{"formula": "corundum (Al2O3)", "case": "point defect W_{Al}", "xc": "HSE06", "remark": "this charge state isn't settled", "closest tungsten–oxygen distance, charge state -4 [Å]": 2.08, "W displacement from the ideal lattice site, charge state -4 [Å]": 0.34}
{"formula": "baddeleyite (ZrO2)", "case": "point defect W_{i}", "xc": "HSE06", "closest tungsten–oxygen distance, charge state +6 [Å]": 1.87, "closest tungsten–oxygen distance, charge state +5 [Å]": 1.90, "closest tungsten–oxygen distance, charge state +4 [Å]": 1.86, "closest tungsten–oxygen distance, charge state +3 [Å]": 2.04, "closest tungsten–oxygen distance, charge state +2 [Å]": 2.05, "closest tungsten–oxygen distance, charge state +1 [Å]": 2.08}
{"formula": "ordered Hf0.5Zr0.5O2", "sg": "P21", "case": "point defect W_{Hf}, an ordered alloy", "xc": "DD-RSH-CAM", "closest tungsten–oxygen distance, charge state -1 [Å]": 2.07, "W displacement from the ideal lattice site, charge state -1 [Å]": 0.29, "closest tungsten–oxygen distance, charge state -3 [Å]": 2.04, "W displacement from the ideal lattice site, charge state -3 [Å]": 0.66, "closest tungsten–oxygen distance, charge state -4 [Å]": 2.01, "W displacement from the ideal lattice site, charge state -4 [Å]": 0.75}
{"formula": "cubic Y2O3", "sg": "Ia-3", "case": "W on Y's site, on the 8a site with 6 O neighbours at a mean 2.28 Å", "xc": "r2SCAN", "closest tungsten–oxygen distance, charge state +3 [Å]": 1.95, "W displacement from the ideal lattice site, charge state +3 [Å]": 0.00, "closest tungsten–oxygen distance, charge state +1 [Å]": 2.07, "W displacement from the ideal lattice site, charge state +1 [Å]": 0.00, "closest tungsten–oxygen distance, charge state -1 [Å]": 2.18, "W displacement from the ideal lattice site, charge state -1 [Å]": 0.23}
{"formula": "tetragonal PbTiO3", "case": "point defect W_{i}", "xc": "HSE06", "remark": "the guest may have taken a host atom's site; this charge state isn't settled", "closest tungsten–oxygen distance, charge state +6 [Å]": 1.75, "closest tungsten–oxygen distance, charge state +5 [Å]": 1.75, "closest tungsten–oxygen distance, charge state +3 [Å]": 1.74}
{"formula": "cubic SrTiO3", "sg": "Pm-3m", "case": "point defect W_{Sr}", "xc": "HSE06", "remark": "this charge state isn't settled", "closest tungsten–oxygen distance, charge state +4 [Å]": 1.72, "W displacement from the ideal lattice site, charge state +4 [Å]": 0.76, "closest tungsten–oxygen distance, charge state +2 [Å]": 1.97, "W displacement from the ideal lattice site, charge state +2 [Å]": 0.94}
{"formula": "α-SnO", "sg": "P4/nmm", "case": "point defect W_{i}", "xc": "DD-RSH-CAM", "closest tungsten–oxygen distance, charge state +1 [Å]": 1.96, "closest tungsten–oxygen distance, charge state 0 [Å]": 1.97}
{"formula": "rutile SnO2", "sg": "P42/mnm", "case": "interstitial W", "xc": "HSE06", "remark": "this charge state isn't settled", "closest tungsten–oxygen distance, charge state +4 [Å]": 1.85, "closest tungsten–oxygen distance, charge state +3 [Å]": 1.92}
{"formula": "C-type Dy2O3", "case": "point defect W_{i}", "xc": "HSE06", "closest tungsten–oxygen distance, charge state +6 [Å]": 1.91, "closest tungsten–oxygen distance, charge state +5 [Å]": 1.90, "closest tungsten–oxygen distance, charge state +4 [Å]": 2.01, "closest tungsten–oxygen distance, charge state +3 [Å]": 2.12, "closest tungsten–oxygen distance, charge state +2 [Å]": 2.16, "closest tungsten–oxygen distance, charge state +1 [Å]": 2.23}
{"formula": "YAG (Y3Al5O12)", "sg": "Ia-3d", "case": "point defect W_{i}", "xc": "r2SCAN", "closest tungsten–oxygen distance, charge state +6 [Å]": 1.79, "closest tungsten–oxygen distance, charge state +5 [Å]": 1.85, "closest tungsten–oxygen distance, charge state +4 [Å]": 1.90, "closest tungsten–oxygen distance, charge state +1 [Å]": 2.09, "closest tungsten–oxygen distance, charge state 0 [Å]": 2.15}
{"formula": "alpha-Ga2O3", "case": "point defect W_{i}", "xc": "DD-RSH-CAM", "remark": "this charge state isn't settled", "closest tungsten–oxygen distance, charge state +6 [Å]": 1.78, "closest tungsten–oxygen distance, charge state +5 [Å]": 1.79, "closest tungsten–oxygen distance, charge state +4 [Å]": 1.85, "closest tungsten–oxygen distance, charge state +3 [Å]": 2.00, "closest tungsten–oxygen distance, charge state +2 [Å]": 2.08}
{"formula": "HfSiO4", "sg": "I41/amd", "case": "interstitial W", "xc": "DD-RSH-CAM", "closest tungsten–oxygen distance, charge state -1 [Å]": 2.14, "closest tungsten–oxygen distance, charge state -2 [Å]": 2.15, "closest tungsten–oxygen distance, charge state -4 [Å]": 2.15}